{"formula": "fluorinated monoclinic HfO2(-111) at a coverage of 18.3 F nm⁻²", "case": "one impact of a neutral 5 eV F atom, incident along the normal, aimed at a point 0.1 Å from the highest Hf atom, on a line that passes 0.54 Å from F 1.8 Å above the top and 0.10 Å from Hf at the top, slab at 0 K, depths below the host's highest atom, negative above it", "xc": "r2SCAN molecular dynamics", "remark": "the total energy wasn't well conserved; one trajectory, not a mean", "ΔPE at 73.8 fs [eV]": 2.40, "ΔPE at 92.6 fs [eV]": 2.41, "ΔPE at 121 fs [eV]": 1.82, "ΔPE at 148 fs [eV]": 2.29, "ΔPE at 190 fs [eV]": 2.02, "ΔPE at 229 fs [eV]": 1.73}
{"formula": "initially bare Cu(111), then modified (added H: 9.1 per nm²)", "case": "recoil ejection of H from the surface, kick along the outward normal to the H atom, which has 3 H-Cu bonds to the surface and is outermost, 0.66 nm² cell at 0 K, one trajectory after a recoil of 2.72 eV", "xc": "r2SCAN molecular dynamics", "ΔPE at 2.44 fs [eV]": 0.54, "ΔPE at 5.41 fs [eV]": 1.55, "ΔPE at 9.9 fs [eV]": 2.27, "ΔPE at 15.67 fs [eV]": 2.49}
{"formula": "F-terminated Si(100)-(2×1) (one F per dimer atom)", "case": "one impact of a neutral 5 eV F atom, incident along the normal, on a line that passes 1.31 Å from Si 2.5 Å below the top and 0.63 Å from Si 3.9 Å below the top, slab at 0 K, depths below the host's highest atom, negative above it", "xc": "r2SCAN molecular dynamics", "remark": "one trajectory, not a mean", "ΔPE at 50.8 fs [eV]": -2.26, "ΔPE at 58.3 fs [eV]": -1.73, "ΔPE at 68.8 fs [eV]": -0.01, "ΔPE at 87.8 fs [eV]": 1.15, "ΔPE at 175.2 fs [eV]": 0.18, "ΔPE at 259.2 fs [eV]": 0.67}
{"formula": "non-crystalline SiO2 with Si-CH3 groups at 4.1 per nm²", "case": "one impact of a neutral 35 eV Ar atom, incident along the normal, aimed at a point 0.1 Å from the middle of the widest gap between the top atoms, on a line that passes 1.83 Å from O 1.7 Å below the top and 1.53 Å from O 2.5 Å below the top, slab at 0 K, depths below the host's highest atom, negative above it", "xc": "r2SCAN molecular dynamics", "remark": "the total energy wasn't well conserved; one trajectory, not a mean; a learned potential made the glass", "ΔPE at 31.8 fs [eV]": 8.59, "ΔPE at 37.8 fs [eV]": 15.50, "ΔPE at 135.5 fs [eV]": 16.25, "ΔPE at 299 fs [eV]": 10.91, "ΔPE at 456.5 fs [eV]": 8.57, "ΔPE at 665 fs [eV]": 4.45}